compound & space group & case & method & remark & result \\
\hline
Sr$_{5}$Ga$_{6}$O$_{14}$ & P2$_{1}$/c & (101) facet & r²SCAN & with the NH3 split & energy of adsorption of NH$_{3}$ at a metal or metalloid ion site -1.66 eV \\
TiAg$_{2}$Au & P2/m & - & r²SCAN & - & cell volume per atom 17.1 Å³/atom \\
Ag$_{2}$HgGeTeSe$_{3}$ & Cm & (001) facet & r2SCAN+rVV10 & - & surface energy per unit area 0.35 J/m² \\
Y$_{5}$Zr$_{4}$N$_{8}$F$_{2}$ & R$\bar{3}$m & - & r2SCAN+rVV10 & - & cell volume per atom 13.2 Å³/atom \\